DFT results

- A15 Mo3Os, (100) surface: RPBE adsorption energy of intact N2 (RPBE) -1.30 eV
- Li7MgBi (space group P3m1), (0001) surface: RPBE adsorption energy of intact N2 (RPBE) -0.52 eV
- BaCaZn (space group P4/nmm), (001) surface: RPBE adsorption energy of intact N2 (RPBE) -0.40 eV
- Fe8Ga (space group C2/m), (010) surface: RPBE adsorption energy of intact N2 (RPBE) -0.48 eV
- Sc4Ni5Si (space group P4/m), (211) surface: RPBE adsorption energy of intact N2 (RPBE) -1.42 eV
- Zr4Tc7Ge6 (space group Im-3m), (110) surface: RPBE adsorption energy of intact N2 (RPBE) -1.05 eV
- La2GeSi (space group P2_1/m), (001) surface: RPBE adsorption energy of intact N2 (RPBE) -0.38 eV
- NaB6 (space group Pm-3m), (111) surface: RPBE adsorption energy of intact N2 (RPBE) -0.06 eV
- UHf3C4 (space group P4/nmm), (001) surface: RPBE adsorption energy of intact N2 (RPBE) -0.17 eV
- La12PtBi6Se5 (space group C2/m), (132) surface: RPBE adsorption energy of intact N2 (RPBE) -0.16 eV
- MnFe6Si (space group Pm-3), (211) surface: RPBE adsorption energy of intact N2 (RPBE) -0.23 eV
- LaOsSiH2 (space group P6_3/mmc), (0001) surface: RPBE adsorption energy of intact N2 (RPBE) -0.22 eV